DFT results

crystal  method  result
Fm-3m PbTe(110) on R-3m SrZrN2(10-14)  r²SCAN+rVV10 with HSE06 band edges  E$_v$(PbTe) - E$_v$(SrZrN$_2$) -0.0157 eV; E$_c$(PbTe) - E$_c$(SrZrN$_2$) -0.778 eV
SrZrO$_3$(110) (Pm$\bar{3}$m)/CuGaSe$_2$(101) (I$\bar{4}$2d) heterojunction  r²SCAN+rVV10 with HSE06 band edges  E$_v$(SrZrO$_3$) - E$_v$(CuGaSe$_2$) -2.25 eV; E$_c$(SrZrO$_3$) - E$_c$(CuGaSe$_2$) 1.23 eV